1. gaseous V(NCO)4⁻, triplet, anion of: tetrakis(isocyanato)vanadium: r²SCAN-D4//ωB97X-D3(BJ) (remark: the singlet is spin-contaminated, so the true gap is probably about twice this) electronic energy of the singlet state with respect to the triplet state 0.60 eV